Task: estimate the r2SCAN + SOC result for ScRhSi [No. 62] (r2SCAN structure, axes b < a < c).
Answer: ballistic-limit conductance per cross-sectional area, current crossing the (001) plane 0.252 ×10¹⁵ S/m², ballistic-limit conductance per cross-sectional area, current crossing the (100) plane 0.224 ×10¹⁵ S/m², ballistic-limit conductance per cross-sectional area, current crossing the (010) plane 0.349 ×10¹⁵ S/m², ballistic-limit conductance per cross-sectional area, current crossing the (110) plane 0.324 ×10¹⁵ S/m², ballistic-limit conductance per cross-sectional area, current crossing the (101) plane 0.265 ×10¹⁵ S/m² and ballistic-limit conductance per cross-sectional area, current crossing the (011) plane 0.340 ×10¹⁵ S/m²